Calculated properties

formula  space group  functional  E$_{form}$ [eV per atom]
HgLa$_{2}$I$_{6}$  P-31m  r2SCAN+rVV10  -1.4
Cu$_{2}$LaSr$_{3}$O$_{8}$  Amm2  r²SCAN  -2.3
BaCaCuF7  P21/c  r²SCAN  -3.2
Sn$_{3}$Ni$_{5}$  C2/c  r²SCAN  -0.2
Ir$_{3}$Ti$_{5}$  P4/mmm  r²SCAN  -0.8
AuK$_{4}$ICl$_{2}$  P2/m  r2SCAN+rVV10  -1.6
Pt3CuB  R-3m  r²SCAN  -0.2
Sn$_{4}$Ni  Ccce  r²SCAN  0.0
NpHoK$_{2}$O$_{6}$  Fm-3m  r²SCAN  -2.9
YMgCu  C2/m  r²SCAN  -0.2
PdMnCaAs$_{2}$  I-4m2  r²SCAN  -0.8
Ga$_{2}$Ir$_{4}$CrMg  P4/mmm  r²SCAN  -0.5
Co$_{3}$Fe$_{5}$  Immm  r²SCAN  -0.2
C$_{14}$H$_{15}$ClO$_{2}$  P2$_{1}$  r2SCAN+rVV10  -0.2
FeAgK$_{2}$F$_{6}$  Fm-3m  r2SCAN+U  -2.6
CeNI  P4/nmm  r2SCAN+rVV10  -1.8
NpFeSr$_{2}$O$_{6}$  P2$_{1}$/c  r2SCAN+U  -3.0
CsIn2PuBr6  P1  r2SCAN+U  -1.5
C2MnY2  Pnma  r²SCAN  -0.4
La3Cu2In9  Immm  r²SCAN  -0.5
La2PtCu3  Pmm2  r²SCAN  -0.5
ZrCu8In3  P3m1  r²SCAN  -0.1
BaCsPO$_{4}$  P2$_{1}$/m  r²SCAN  -2.8
LaAg3Al  I4mm  r²SCAN  -0.2